Q: What does LAK give for BaKGeO3F (P-6m2, No. 187) (remark: doubtful)?
A: The harmonic average of the effective mass of holes over crystal directions is 1.782 mₑ.